DFT results

Y3InS (Cmcm), (100) surface, 3.9 Å film / HISS (remark: doubtful: it includes the strain energy of another functional's geometry) / E_surf: 1.2 J m⁻²
Hf4MoPd (P4/mmm), (110) surface, 11.7 Å film / r2SCAN+D3(BJ) / E_surf: 2.2 J m⁻²